Calculated properties

According to GGA-PBE, SbTaAs2Cl2 (No. 156) (pressurized to 4 GPa) has an electronic density of states near the Fermi level (within about 0.2 eV) of 0.747 states/eV per atom.
According to DFT-LDA, LaY (No. 187) (pressurized to 4 GPa) has an electronic density of states near the Fermi level (within about 0.2 eV) of 1.435 states/eV per atom.
At the WC level, TiNi (No. 187) (in the unit cell of TiCu) shows an electronic density of states near the Fermi level (within about 0.2 eV) of 1.730 states/eV per atom, a Fermi-surface average of vF of 2.307 10⁵ m/s and a largest local magnetic moment (spin contribution) of 0.000 Bohr magnetons.
At the GGA-PBEsol level, V3GeN (Cmcm) (at 2.5 GPa) shows an electronic density of states near the Fermi level (within about 0.2 eV) of 0.749 states/eV per atom.
At the GGA-PBEsol level, RuIrCo2 (P4/mmm) (on the lattice of TaIrCo2) shows an electronic density of states near the Fermi level (within about 0.2 eV) of 1.327 states/eV per atom, a Fermi-surface average of vF of 3.776 10⁵ m/s, a spin polarization near the Fermi level of -6.06 %, a largest local magnetic moment (spin contribution) of 0.903 Bohr magnetons, an intraband plasma frequency ωp (isotropic average) of 7.102 eV and a ħω_p,ab of 7.194 eV.
According to r²SCAN, TaTiC2 (No. 166) (uniaxially strained by +2.4% along [1-100]) has an electronic density of states near the Fermi level (within about 0.2 eV) of 0.284 states/eV per atom and a Fermi-surface average of vF of 6.922 10⁵ m/s.
At the GGA-PBE level, NiAgCu2In2 (No. 187) (pressurized to 1.5 GPa) shows an electronic density of states near the Fermi level (within about 0.2 eV) of 0.323 states/eV per atom.
According to r2SCAN+SOC, Zr3TaC4 (No. 166) has an electronic density of states near the Fermi level (within about 0.2 eV) of 0.226 states/eV per atom.
At the GGA-PBEsol level, WNi (No. 123) ((001) biaxial strain, ε∥ = +1.6%, ε⊥ = 0) shows an electronic density of states near the Fermi level (within about 0.2 eV) of 0.898 states/eV per atom, a Fermi-surface average of vF of 4.124 10⁵ m/s, an E(ε) − E(0) of 12.88 meV per atom and a mean in-plane stress (negative in compression) of 9.844 GPa.
According to GGA-PBEsol, MnFe2 (No. 164) ((0001)-plane biaxial strain: -2%) has an electronic density of states near the Fermi level (within about 0.2 eV) of 1.171 states/eV per atom, a spin polarization near the Fermi level of 50.48 %, a largest local magnetic moment (spin contribution) of 2.052 Bohr magnetons and a mean in-plane stress (negative in compression) of -11.46 GPa.
According to GGA-PBE, ZrNbN2 (No. 123) ((110)-plane biaxial strain: -3.6%) has an electronic density of states near the Fermi level (within about 0.2 eV) of 0.408 states/eV per atom, a Fermi-surface average of vF of 8.544 10⁵ m/s, an E(ε) − E(0) of 68.39 meV per atom and a mean in-plane stress (negative in compression) of -29.54 GPa.
At the optB88-vdW level, SnCdSeTe (No. 160) (in the unit cell of SnGeSeTe) shows an electronic density of states near the Fermi level (within about 0.2 eV) of 0.134 states/eV per atom.
According to GGA-PBEsol, HfCo3B2 (No. 191) (remark: doubtful) has an electronic density of states near the Fermi level (within about 0.2 eV) of 0.401 states/eV per atom.
At the r²SCAN level, NbRu (No. 123) (sheared by +2.4% between the [110] and [001] axes) shows an electronic density of states near the Fermi level (within about 0.2 eV) of 1.125 states/eV per atom, a Fermi-surface average of vF of 4.711 10⁵ m/s, an E(ε) − E(0) of 1.467 meV per atom and a tangential stress of 1.202 GPa.
At the rVV10 level, GeGa2Te4 (R-3m) shows an electronic density of states near the Fermi level (within about 0.2 eV) of 0.430 states/eV per atom.
According to GGA-PBEsol, IrCo3 (P-6m2) (+1% biaxial strain in the (0001) plane) has an electronic density of states near the Fermi level (within about 0.2 eV) of 1.266 states/eV per atom, a Fermi-surface average of vF of 2.607 10⁵ m/s, a spin polarization near the Fermi level of -3.25 %, a largest local magnetic moment (spin contribution) of 1.675 Bohr magnetons, an E(ε) − E(0) of 4.086 meV per atom and a mean in-plane stress (negative in compression) of 5.387 GPa.